First-principles data

According to HSE, Be2PbS3 [P-3m1, no. 164] has a density of states within about 0.2 eV of the Fermi level of 0.041 states/eV per atom.
At the GGA-PBEsol level, ZrTaTi2Si4 [Pm] shows a density of states within about 0.2 eV of the Fermi level of 0.452 states/eV per atom, a shear modulus (Hill average) of 102.8 GPa, a Young's modulus (Hill average) of 256.1 GPa, a Poisson's ratio (Hill average) of 0.245, a longitudinal speed of sound in a polycrystal of 6.846 km/s and a transverse speed of sound in a polycrystal of 3.978 km/s.
According to SCAN, Hf2Ti3Mn [R-3m] has a density of states within about 0.2 eV of the Fermi level of 1.139 states/eV per atom.
According to BLYP, Ta2Mo2CN [Pm] has a density of states within about 0.2 eV of the Fermi level of 0.451 states/eV per atom.
At the BEEF-vdW level, Sn4PbSi3 [R3m, no. 160] shows a density of states within about 0.2 eV of the Fermi level of 0.141 states/eV per atom.
At the GGA-PBEsol level, Nb2Pt [I4/mcm] shows a density of states within about 0.2 eV of the Fermi level of 0.940 states/eV per atom, a shear modulus (Hill average) of 90.45 GPa, a Young's modulus (Hill average) of 239.6 GPa, an elastic constant C11 of 333.7 GPa, an elastic constant C12 of 194.7 GPa and an elastic constant C13 of 136.0 GPa.
According to HSE06+D3(BJ), In2Sb2S3Te3 [R-3m] (on the lattice of Bi2Sb2S3Te3) (remark: doubtful) has a density of states within about 0.2 eV of the Fermi level of 0.202 states/eV per atom.
According to r²SCAN, LaTi2GaC [P4/mmm] (remark: doubtful: the cells may be in different spin or electronic states, so their differences needn't come from the stated change) has a density of states within about 0.2 eV of the Fermi level of 0.676 states/eV per atom.